LDA run on MnCoN [Pnma, orthorhombic] finished: N(E) within ~0.4 eV of EF = 0.846 states/eV per atom, spin polarization ratio near the Fermi energy = -7.61 %, largest on-site spin moment = 2.474 μ_B
PBE run on YSc2N3 [C2/m, monoclinic], -0.75% uniaxial strain along [010] finished: N(E) within ~0.4 eV of EF = 0.039 states/eV per atom
LDA run on Ba3CrN3 [P63/m, hexagonal], at 5 GPa finished: N(E) within ~0.4 eV of EF = 0.318 states/eV per atom
LAK run on Sn3As4 [Fd-3m, cubic] (remark: doubtful) finished: N(E) within ~0.4 eV of EF = 0.383 states/eV per atom
PBEsol run on VRu2TaO8 [Cmm2, orthorhombic] finished: N(E) within ~0.4 eV of EF = 0.399 states/eV per atom
RPBE run on HfTiOs2As2 [Amm2], +1% biaxial strain in the (100) plane (remark: doubtful: the average over energy may be far from the value at the Fermi level itself, and can even change the other way) finished: N(E) within ~0.4 eV of EF = 0.579 states/eV per atom
PBEsol run on RuW2NbO8 [Cmmm, orthorhombic], at 6 GPa (remark: doubtful) finished: N(E) within ~0.4 eV of EF = 0.305 states/eV per atom
PBE run on RuCo3Si8 [R-3m, rhombohedral], +2.4% uniaxial strain along [1-100] finished: N(E) within ~0.4 eV of EF = 0.379 states/eV per atom, ΔE vs. the undeformed cell = 3.062 meV per atom, stress along the uniaxial loading direction (positive for tension) = 3.050 GPa